{"formula": "KAgV₂O₆", "sg": "C2/c", "xc": "r2SCAN+rVV10", "net spin moment [μB/atom]": 0.00}
{"formula": "CeP₅", "sg": "P2₁/m", "xc": "r2SCAN", "remark": "the magnetic order is undecided", "net spin moment [μB/atom]": 0.17}
{"formula": "NaZnAs", "sg": "Pca2₁", "xc": "r2SCAN", "net spin moment [μB/atom]": 0.00}
{"formula": "Mg₃Al₂B₂", "sg": "P6̄m2", "xc": "r2SCAN", "net spin moment [μB/atom]": 0.00}
{"formula": "LaRu₂P₂", "sg": "I4/mmm", "xc": "r2SCAN", "net spin moment [μB/atom]": 0.00}
{"formula": "Rh2UO6", "sg": "P-31m", "xc": "r2SCAN", "net spin moment [μB/atom]": 0.00}
{"formula": "monoclinic ZrF₄", "xc": "r2SCAN", "net spin moment [μB/atom]": 0.00}
{"formula": "ReGa₃", "sg": "Cmmm", "xc": "PBE", "net spin moment [μB/atom]": 0.00}
{"formula": "Sb₃AsO₂S₄", "sg": "P1", "xc": "r2SCAN+D4", "net spin moment [μB/atom]": 0.00}
{"formula": "LuOI", "sg": "P4/nmm", "xc": "r2SCAN+rVV10", "net spin moment [μB/atom]": 0.00}
{"formula": "Hf2CN", "sg": "R-3m", "xc": "r2SCAN", "net spin moment [μB/atom]": 0.00}
{"formula": "CsMg₂InBr₆", "sg": "P6̄m2", "xc": "r2SCAN", "net spin moment [μB/atom]": 0.00}
{"formula": "PdPbBi", "sg": "P2₁3", "xc": "r2SCAN+rVV10", "net spin moment [μB/atom]": 0.00}
{"formula": "half-Heusler HfRuSb", "xc": "r2SCAN+rVV10", "net spin moment [μB/atom]": 0.00}
{"formula": "La2DyAl", "sg": "P4/mmm", "xc": "r2SCAN", "remark": "4f moments left out", "net spin moment [μB/atom]": 0.00}
{"formula": "LiIn2", "sg": "Cmcm", "xc": "r2SCAN", "net spin moment [μB/atom]": 0.00}